r²SCAN gives Au3Zn2In2 [C2/m] a field gradient Vzz (Zn) of 3.07 ×10²¹ V/m², a field gradient's asymmetry (Zn) of 0.74, a quadrupole coupling size (Zn) of 9.06 MHz, a highest NQR line (Zn) of 2.50 MHz, a field gradient Vzz (In) of -4.23 ×10²¹ V/m² and a field gradient's asymmetry (In) of 0.86.